* Ta$_{2}$Se (P4/nmm, no. 129), Pb$_{Ta}$ center (13-fold site), 1 of 16 replaced: rev-vdW-DF2 density of electronic states g(E) within roughly 0.4 eV on either side of the Fermi level 0.492 states/eV per atom
* SrCaGe (F-43m), (110) surface, 7.8 Å film: PBEsol+D3(BJ) work function Φ 2.4 eV
* In$_{2}$Sc$_{3}$Y$_{3}$N$_{8}$ (Pm, no. 6), Pb$_{In}$ center (site 1 of 2), 1 of 4 replaced: r2SCAN length of lattice vector a 6.652 angstrom, unit cell dimension b 3.337 angstrom, cell parameter along the c axis 10.04 angstrom, mean dopant–neighbour distance over the 6 closest atoms 2.490 angstrom, atomic volume change ΔΩ/Ω$_{0}$ 1.656 %
* BaMgCuAs2 (I-4m2), neutral Ba vacancy, 25-atom cell: PBEsol density of electronic states g(E) within roughly 0.4 eV on either side of the Fermi level 0.507 states/eV per atom
* (100)-oriented Ti$_{3}$Nb$_{2}$C$_{5}$ surface (C2/m, no. 12), slab thickness = 4.4 Å: r²SCAN+SOC density of electronic states g(E) within roughly 0.2 eV on either side of the Fermi level 0.577 states/eV per atom
* ScIrGa (Pnma), (001) surface, 7.5 Å film: PET-OMat-S (machine-learned potential) surface energy σ 1.7 J/m^2
* SnGa$_{2}$I$_{6}$ (R3, no. 146), sheet, 4L: HSE06+D3 (remark: doubtful) conduction-band effective mass 0.40 m_0
* BiTi$_{7}$ (I4/mmm, no. 139), Sc$_{Ti}$ center (next to 4 Bi and 8 Ti), 1 of 28 replaced: r2SCAN density of electronic states g(E) within roughly 0.4 eV on either side of the Fermi level 1.183 states/eV per atom
* (001)-oriented AuCo$_{8}$ surface (I4/mmm, no. 139), slab thickness = 3.5 Å: HISS (remark: doubtful: the cells may be in different spin or electronic states, so their differences needn't come from the stated change) density of electronic states g(E) within roughly 0.2 eV on either side of the Fermi level 0.234 states/eV per atom, spin polarisation near the Fermi level 30.09 %, largest local spin magnetic moment μ$_{spin}$ 2.216 μB
* MgZr2Pt (P4mm): PBEsol density of electronic states g(E) within roughly 0.4 eV on either side of the Fermi level 0.574 states/eV per atom
* In4GaAlSb6 (P3m1): PET-MAD-S 1.6 (machine-learned potential) ΔH$_{f}$ -0.2 eV atom⁻¹
* Y$_{3}$N$_{2}$ (R$\bar{3}$m, no. 166), neutral C$_{i}$ center, 35-atom simulation cell: r2SCAN density of electronic states g(E) within roughly 0.4 eV on either side of the Fermi level 0.490 states/eV per atom